Simulation summary

formula, space group, system, theory, remark, result
model structure 2 for the SiO2-on-Si(001) system, -, O atom (bonded to 2 Si at 1.61 to 1.63 Å with an angle of 140°; 1.9 Å from the defect's centre; 0.3 Å into the amorphous SiO2 from the interface) at an O vacancy with added H (charge +1; 1.3 Å into the Si from the interface) in a stack, HSE06 ΔSCF, atoms' shifts narrowly missed their lab check; one small model of the interface, ΔE_B(O 1s) referenced to the average line position inside the a-SiO2 layer without the defect -0.12 eV
InGaZnO4 (IGZO), P2/m, "(W_In–O_i) defect complex, Ga and Zn ordered in rows, charge +3, on the In site with 6 O at 2.17 to 2.23 Å and the O site with 1 Ga at 1.94 Å and 3 In at 2.21 to 2.23 Å, atom: O with 1 O at 1.44 Å and 1 W at 2.01 Å, part of the defect", r2SCAN ΔSCF, such values missed their lab check, O 1s BE shift referenced to the mean over O sites in the pristine host 2.86 eV; initial-state term of ΔE_B(O 1s) (reference: mean over O sites in the perfect lattice) 2.85 eV; screening contribution to the O 1s binding-energy shift vs. the oxygen site average in the pristine crystal 0.01 eV
a-In–Ga–Zn–O with cation ratio In:Ga:Zn = 2:1:3, -, O atom (of those within 4 Å) whose 1s level changes most at interstitial H (charge -1), HSE06 ΔSCF on r2SCAN geometries, "not checked against measurements; a learned potential made the glass; without the cell's charged background, about 0.2 eV higher per unit of positive charge; some sites aren't minima in HSE06; some sites include a lasting rearrangement of the glass; most sites probably have a lower form", "ΔE_B(O 1s) relative to the O average in the defect-free film (mean of 8 sites) -0.18 eV; shift in O 1s core-electron binding energy (ΔCEBE) from the O average of the film without defects, minimum of 8 sites -0.56 eV; highest of 8 site-resolved oxygen 1s binding-energy shifts, with the oxygen mean in the defect-free film taken as zero 0.37 eV"
amorphous form of In2O3, -, "O atom (of a hydroxyl; neighbours In at 2.16 Å (which has 5 O), In at 2.33 Å (5 O), In at 2.34 Å (6 O); H at 0.967 Å; 0.97 Å from the defect) at interstitial H (charge +1; as a hydroxyl; nearest metals In at 2.7 Å, In at 2.7 Å, In at 2.7 Å, In at 2.8 Å and In at 2.9 Å)", HSE06 ΔSCF on r2SCAN geometries, "a learned potential made the glass; without the cell's charged background, about 0.2 eV higher per unit of positive charge", core-electron binding energy shift ΔCEBE of O 1s from the O mean in the defect-free film 1.49 eV
a-In–Ga–Zn–O with cation ratio In:Ga:Zn = 2:1:1, -, "O atom (neighbours Zn at 1.87 Å (which has 4 O), Ga at 1.95 Å (5 O), Zn at 2.07 Å (4 O), In at 2.28 Å (5 O); 2.17 Å from the defect) at an O vacancy (charge +2; the missing O was bonded to 1 In, 1 Ga and 2 Zn; nearest metals Zn at 1.9 Å, Ga at 2.0 Å, In at 2.0 Å, Zn at 2.7 Å and Zn at 3.7 Å)", r2SCAN ΔSCF, "not checked against measurements; a learned potential made the glass; includes a lasting rearrangement of the glass; without the cell's charged background, about 0.2 eV higher per unit of positive charge", core-electron binding energy shift ΔCEBE of O 1s from the O mean in the defect-free film 0.33 eV
"a-HfO2/a-SiO2 MIM structure (TiN(001) electrodes, added O dose of 1.7 × 10¹⁴ atoms/cm²)", -, O atom (bonded to 2 Hf at 1.97 to 2.01 Å and 1 Ti at 2.04 Å; 2.0 Å into the amorphous HfO2 from the electrode's outer plane) in a stack, PBEsol ΔSCF on r2SCAN geometries, atoms' shifts narrowly missed their lab check; one small model of the interface; the shift's zero is unsure by a few tenths of an eV, "O 1s binding energy shift relative to the average in amorphous HfO2 at 3 to 5.5 Å from the metal -0.47 eV; initial-state part of the O 1s XPS chemical shift, measured from the mean peak position 3–5.5 Å away from the metal in the amorphous HfO2 -0.22 eV; core-hole screening contribution to the O 1s shift with respect to the average line in the amorphous HfO2 between 3 and 5.5 Å from the metal -0.25 eV"
β-gallium oxide, -, "(V_Ga–H_i) defect complex, charge -2, on the Ga site with 4 O at 1.84 to 1.87 Å, the Ga site with 4 O at 1.84 to 1.87 Å and the Ga site with 4 O at 1.84 to 1.87 Å, atom: O with 3 Ga at 1.89 to 1.94 Å, 2.0 Å from the defect", r2SCAN ΔSCF, such values missed their lab check, O 1s XPS chemical shift vs. the equivalent site in the defect-free crystal -1.83 eV; O 1s BE shift referenced to the mean over O sites in the pristine host -1.73 eV; initial-state contribution to the O 1s core-level shift relative to the same site in the perfect crystal -1.90 eV; ΔE_B(O 1s) due to final-state effects (vs. the same site in the pristine host) 0.07 eV
alpha-quartz silica, -, "B_i, charge +1, atom: O with 1 B at 1.31 Å and 1 Si at 1.63 Å, part of the defect", PBEsol ΔSCF on r2SCAN geometries, such values missed their lab check, O 1s core-level shift relative to the perfect crystal 1.48 eV
"(2×1)-reconstructed Si(100) surface with one Si–NH2 and one Si–H per dimer, all Si–NH2 on the same side of the row", -, "O atom (bonded to Mo; one of 2 alike) of intact adsorbed MoO2Cl2, adsorption density 0.85 nm⁻²", PBEsol ΔSCF on r2SCAN+rVV10 geometries, "not checked against measurements; at best metastable, as a reacted form is lower; less sure, as electrons probably drifted into a level that the hole pulls down", ΔBE(O 1s) vs. O bonded to Mo in MoO2Cl2(g) -3.64 eV
a-HfO2 between two TiN(001) contacts (5.2 extra O/nm²), -, "O atom (bonded to 1 B at 1.42 Å, 1 Ti at 2.06 Å and 1 Hf at 2.12 Å; bonded to the added B; 1.9 Å into the amorphous HfO2 from the electrode's outer plane) at interstitial B (2.4 Å into the amorphous HfO2 from the electrode's outer plane) in a stack", r2SCAN ΔSCF, "atoms' shifts narrowly missed their lab check; one small model of the interface; the stack has a lower, rebuilt form; includes a wider rearrangement of the stack", O 1s CLS vs. the same atom with the defect absent 1.63 eV
nitrided SiO2 on Si0.75Ge0.25(110) strained to Si, -, O atom (bonded to 2 Si at 1.59 to 1.60 Å with an angle of 147°; 5.8 Å into the amorphous SiO2 from the interface) in a stack, PBEsol ΔSCF on HSE06 geometries, atoms' shifts narrowly missed their lab check; one small model of the interface, "E_B − ⟨E_B⟩ for O 1s (average taken inside the amorphous SiO2) -0.05 eV; O 1s BE shift due to initial-state effects, relative to the average BE inside the a-SiO2 layer -0.24 eV; final-state part of the O 1s CLS (vs. a-SiO2 interior mean) 0.19 eV"
a-In–Ga–Zn–O with cation ratio In:Ga:Zn = 4:1:1, -, "O atom (neighbours Ga at 1.85 Å (which has 5 O), In at 2.05 Å (5 O), In at 2.05 Å (4 O)), melt-quench model no. 2, without defects", HSE06 ΔSCF on r2SCAN geometries, not checked against measurements; a learned potential made the glass, core-electron binding energy shift ΔCEBE of O 1s from the O mean in the defect-free film 0.33 eV
polar-face SiO2/4H-SiC interface model 4, -, O atom (bonded to 2 Si at 1.64 Å with an angle of 131°; 3.1 Å from the defect's centre; 0.9 Å into the amorphous SiO2 from the interface at the Si face (0001) of 4H-SiC) at a regular C-C bond with added H (charge 0; spin moment 1 μB; 1.0 Å into the 4H-SiC from the interface at the Si face (0001) of 4H-SiC) in a stack, HSE06 ΔSCF, "atoms' shifts narrowly missed their lab check; one small model of the interface; the mean of any spin-split line; the passivant doesn't stay bonded at the defect; the named bond stays whole, and another breaks", O 1s CLS vs. the same atom with the defect absent 0.05 eV
amorphous Al2O3 capped with amorphous ZrO2, -, O atom (bonded to 1 Al at 1.84 Å and 2 Zr at 2.06 to 2.10 Å; 1.7 Å from the defect's centre; 1.3 Å into the amorphous ZrO2 from the interface) at an O vacancy (charge +2; 1.7 Å into the amorphous ZrO2 from the interface) in a stack, HSE06 ΔSCF, atoms' shifts narrowly missed their lab check; one small model of the interface; includes a wider rearrangement of the stack, O 1s CLS vs. the same atom with the defect absent 0.30 eV
clean (111) surface of rhodium, -, "O atom (in C4H10AlO; bonded to C and Al, and to Rh of the surface) of reacted AlMe2(OiPr) (split into C4H10AlO (on Rh) and CH3 (on Rh)), adsorption density 1.01 nm⁻²", r2SCAN ΔSCF on r2SCAN+rVV10 geometries, not checked against measurements; other products may be lower, "core-level O 1s binding-energy shift (relative to O bonded to C and Al in gaseous AlMe2(OiPr), after adding the adsorbate-free surface's work function) -0.73 eV; initial-state part of the O 1s shift (relative to O bonded to C and Al in gaseous AlMe2(OiPr), after adding the adsorbate-free surface's work function) 2.01 eV; final-state (screening) part of the O 1s shift (relative to O bonded to C and Al in gaseous AlMe2(OiPr), after adding the adsorbate-free surface's work function) -2.74 eV"
a-In–Ga–Zn–O with cation ratio In:Ga:Zn = 5:1:6, -, "O atom (neighbours Zn at 1.99 Å (which has 4 O), Zn at 2.05 Å (4 O), In at 2.12 Å (5 O), In at 2.20 Å (6 O)), melt-quench model no. 1, without defects", LAK ΔSCF on r2SCAN geometries, not checked against measurements; a learned potential made the glass, core-electron binding energy shift ΔCEBE of O 1s from the O mean in the defect-free film 0.14 eV
Al2O3 on Si(001), -, O atom (bonded to 3 Al at 1.75 to 2.10 Å; 6.9 Å into the amorphous Al2O3 from the interface) in a stack, r2SCAN ΔSCF on HSE06 geometries, atoms' shifts narrowly missed their lab check; one small model of the interface, E_B − ⟨E_B⟩ for O 1s (average taken inside the amorphous Al2O3) -0.61 eV
Ge(001)–GeO2 interface, -, O atom (bonded to 2 Ge at 1.77 Å with an angle of 125°; 5.0 Å into the amorphous GeO2 from the interface) in a stack, r2SCAN ΔSCF on HSE06 geometries, atoms' shifts narrowly missed their lab check; one small model of the interface, E_B − ⟨E_B⟩ for O 1s (average taken inside the amorphous GeO2) -0.02 eV
amorphous Al2O3 on amorphous InGa3Zn2O8, -, O atom (bonded to 3 Al at 1.77 to 1.86 Å; 3.3 Å from the defect's centre; 2.4 Å into the amorphous Al2O3 from the interface) at an O vacancy with added 2 H (charge +2; 0.9 Å into the amorphous InGa3Zn2O8 from the interface) in a stack, HSE06 ΔSCF, atoms' shifts narrowly missed their lab check; one small model of the interface; includes a wider rearrangement of the stack, O 1s CLS vs. the same atom with the defect absent 0.89 eV
monoclinic hafnium oxide, -, "Si_Hf, charge 0, atom: O with 1 Si at 1.71 Å and 3 Hf at 2.35 to 2.77 Å, 1.7 Å from the defect", r2SCAN ΔSCF, such values missed their lab check, O 1s XPS chemical shift vs. the equivalent site in the defect-free crystal 0.36 eV; O 1s BE shift referenced to the mean over O sites in the pristine host 0.60 eV; initial-state contribution to the O 1s core-level shift relative to the same site in the perfect crystal 0.24 eV; ΔE_B(O 1s) due to final-state effects (vs. the same site in the pristine host) 0.12 eV
"indium gallium oxide (amorphous, 1 In per 1 Ga)", -, "O atom (of a hydroxyl; neighbours Ga at 1.90 Å (which has 4 O), Ga at 1.90 Å (4 O); H at 1.002 Å; 1.0 Å from the defect) at an O vacancy holding two H (charge +2; as one H on metal and a hydroxyl; the missing O was bonded to 1 In and 2 Ga; nearest metals In at 2.0 Å, Ga at 2.2 Å, Ga at 2.2 Å, Ga at 3.2 Å and In at 3.3 Å)", LAK ΔSCF on r2SCAN geometries, "a learned potential made the glass; the structure isn't a minimum in HSE06; without the cell's charged background, about 0.2 eV higher per unit of positive charge", core-electron binding energy shift ΔCEBE of O 1s from the O mean in the defect-free film 1.78 eV
"gallium zinc oxide (amorphous, 1 Ga per 2 Zn)", -, "O atom (neighbours Ga at 1.82 Å (which has 4 O), Ga at 1.89 Å (4 O), Zn at 1.93 Å (4 O); 3.48 Å from the defect) at interstitial H (charge -1; as H on metal; nearest metals Zn at 1.7 Å, Zn at 1.7 Å, Zn at 2.8 Å, Ga at 2.8 Å and Zn at 3.1 Å)", LAK ΔSCF on r2SCAN geometries, "not checked against measurements; a learned potential made the glass; usually not the lowest form at this charge; without the cell's charged background, about 0.2 eV higher per unit of positive charge", core-electron binding energy shift ΔCEBE of O 1s from the O mean in the defect-free film 0.07 eV
"gallium zinc oxide (amorphous, 2 Ga per 1 Zn)", -, O atom (of those within 4 Å) whose 1s level changes most at an O vacancy (charge +2), r2SCAN ΔSCF, "not checked against measurements; a learned potential made the glass; without the cell's charged background, about 0.2 eV higher per unit of positive charge; some sites include a lasting rearrangement of the glass", "ΔE_B(O 1s) relative to the O average in the defect-free film (mean of 6 sites) 0.33 eV; shift in O 1s core-electron binding energy (ΔCEBE) from the O average of the film without defects, minimum of 6 sites 0.01 eV; highest of 6 site-resolved oxygen 1s binding-energy shifts, with the oxygen mean in the defect-free film taken as zero 1.05 eV"
monoclinic HfO2(010) sandwiched between Mo(110) electrodes with 5.6 additional O atoms/nm², -, O atom (bonded to 2 Hf at 2.23 to 2.28 Å and 3 Mo at 2.27 to 2.47 Å; 1.6 Å into the monoclinic HfO2(010) from the electrode's outer plane) in a stack, PBEsol ΔSCF on r2SCAN geometries, atoms' shifts narrowly missed their lab check; one small model of the interface; the shift's zero is unsure by a few tenths of an eV, O 1s binding energy shift relative to the average in monoclinic HfO2(010) at 3 to 5.5 Å from the metal -0.17 eV; ΔE_init(O 1s) relative to the mean binding energy 3–5.5 Å from the metal in monoclinic HfO2(010) 0.66 eV; screening part of the O 1s CLS vs. the mean line in m-HfO2(010) at 3–5.5 Å from the metal -0.83 eV
a-In–Ga–Zn–O with cation ratio In:Ga:Zn = 5:1:3, -, "O atom (of a hydroxyl; neighbours Zn at 2.02 Å (which has 4 O), In at 2.30 Å (5 O), In at 2.55 Å (6 O); H at 0.975 Å; 0.97 Å from the defect) at interstitial H (charge -1; as a hydroxyl; nearest metals Zn at 2.6 Å, In at 2.6 Å, Zn at 3.0 Å, In at 3.0 Å and In at 3.2 Å)", r2SCAN ΔSCF, "a learned potential made the glass; it may ionize in a larger cell; metals trap two of the electrons, and in HSE06 such forms are almost never as stable as charge +1; includes a lasting rearrangement of the glass; without the cell's charged background, about 0.2 eV higher per unit of positive charge", core-electron binding energy shift ΔCEBE of O 1s from the O mean in the defect-free film 0.66 eV
0.5 ML O(3-fold hollow)/Mo(110)-(2×1), -, "O atom (bonded to Mo, and to 3 Mo of the surface) of intact adsorbed MoO2Cl2, adsorption density 0.89 nm⁻²", r2SCAN ΔSCF on r2SCAN+rVV10 geometries, "not checked against measurements; partly dissociated, with a bond stretched by over 18%", "O 1s CLS vs. Mo-bonded O in gas-phase MoO2Cl2 (WF of the adsorbate-free surface added) -2.59 eV; O 1s initial-state shift vs. Mo-bound O in MoO2Cl2(g), adsorbate-free surface work function added 0.21 eV; final-state relaxation contribution to the O 1s chemical shift from oxygen bonded to molybdenum in the free MoO2Cl2 molecule, vacuum-referenced by adding the adsorbate-free surface's work function -2.80 eV"
Al2O3 on As-terminated In0.5Ga0.5As(001), -, O atom (bonded to 4 Al at 1.88 to 2.15 Å; 1.8 Å into the amorphous Al2O3 from the interface) in a stack, r2SCAN ΔSCF on HSE06 geometries, atoms' shifts narrowly missed their lab check; one small model of the interface; the alloy is an ordered stand-in, E_B − ⟨E_B⟩ for O 1s (average taken inside the amorphous Al2O3) -0.45 eV
hydroxyl-covered wurtzite-type ZnO(0001) bearing 5.6 bridge-bonded OH groups per square nanometer, -, "O atom (in C2H3O2; bonded to C, and to Zn of the surface; one of 2 alike) of reacted acetic acid (split into C2H3O2 (on Zn) and H (on O)), adsorption density 0.92 nm⁻²", HSE06 ΔSCF on r2SCAN+rVV10 geometries, not checked against measurements; the slab has an unscreened polarization field; other products may be lower, ΔBE(O 1s) vs. O bonded to C in AcOH(g) -3.07 eV
amorphous In-Zn oxide (In:Zn = 1:3), -, "O atom (neighbours Zn at 1.93 Å (which has 4 O), Zn at 2.08 Å (4 O), In at 2.13 Å (4 O), In at 2.48 Å (6 O); 1.81 Å from the defect) at an O vacancy (charge +2; the missing O was bonded to 4 In; nearest metals In at 2.2 Å, In at 2.5 Å, In at 2.6 Å, In at 2.6 Å and Zn at 2.9 Å)", LAK ΔSCF on r2SCAN geometries, "not checked against measurements; a learned potential made the glass; without the cell's charged background, about 0.2 eV higher per unit of positive charge", core-electron binding energy shift ΔCEBE of O 1s from the O mean in the defect-free film 0.90 eV
a-In–Ga–Zn–O with cation ratio In:Ga:Zn = 3:1:2, -, "O atom (neighbours In at 2.03 Å (which has 5 O), In at 2.05 Å (6 O), In at 2.08 Å (6 O)), melt-quench model no. 3, without defects", r2SCAN ΔSCF, not checked against measurements; a learned potential made the glass, core-electron binding energy shift ΔCEBE of O 1s from the O mean in the defect-free film -0.19 eV
rutile SnO2, P42/mnm, "N on O's site next to Sb on Sn's site, charge 0, atom: O with 1 Sb at 2.03 Å and 2 Sn at 2.10 to 2.11 Å, 2.0 Å from the defect", HSE06 ΔSCF on r2SCAN geometries, such values missed their lab check, O 1s core-level shift relative to the perfect crystal 0.32 eV
clean (111) surface of platinum, -, "O atom (in MoO2; bonded to Mo; one of 2 alike) of the adsorbed product of the step MoO2Cl* → MoO2* + Cl* (earlier: MoO2Cl2 dissociates at its bond to Cl), adsorption density 0.94 nm⁻²", RPBE ΔSCF on r2SCAN+rVV10 geometries, not checked against measurements; the program warned about the relaxation's electronic state; the product may have lower forms, O 1s CLS vs. Mo-bonded O in gas-phase MoO2Cl2 (WF of the adsorbate-free surface added) -3.59 eV